Computed values

GGA-PBEsol gives a slab model of the (100) surface of Ni3Ru4 (roughly 8 Å in thickness, corresponding to a {221} face of the cubic parent) a work function of 4.73 eV.
PET-MAD-S 1.6 (machine-learned potential) gives Pd5Pt (C2/m, #12) a formation energy of -0.04 eV per atom.
rev-vdW-DF2 gives AlIn7Se8 (Cm, #8) a formation energy of -0.51 eV per atom.
r²SCAN+rVV10 predicts that K3O9Ta2Zr (P-3m1, #164) has a density of states within about 0.4 eV of the Fermi level of 0.394 states/eV per atom.